Zr2Ru3GeSi3 (space group Amm2)
functional: DFT-PBEsol
ΔH_f: -0.6 eV atom⁻¹

tetragonal Ir1 Mg1 Zn2 (space group P4/mmm)
functional: DFT-r2SCAN
frequency of the lowest Γ-point optical mode (negative values denote imaginary frequencies): 126.8 cm-1